Computed values

A Zn atom (neighbours O at 1.91, 1.92 and 1.96 Å; nearest metal In at 2.81 Å; 2.18 Å from the defect) at an O vacancy (charge +1; the missing O was bonded to 1 In, 1 Ga and 1 Zn; nearest metals In at 1.8 Å, Ga at 2.2 Å, Zn at 2.2 Å, Zn at 2.8 Å and Ga at 3.0 Å) in amorphous InGaZnO4 (cooled at 3 K/ps) was studied in HSE06 on r²SCAN geometries (remark: not checked against measurements; a learned potential made the glass; it may ionize in a larger cell; the isotropic part lacks core polarization; this form is never the stable one in HSE06), where its isotropic ⁶⁷Zn hyperfine coupling equals 130 MHz, its principal ⁶⁷Zn hyperfine value (smallest in size) equals 122 MHz, its principal ⁶⁷Zn hyperfine value (middle in size) equals 123 MHz and its principal ⁶⁷Zn hyperfine value (largest in size) equals 145 MHz.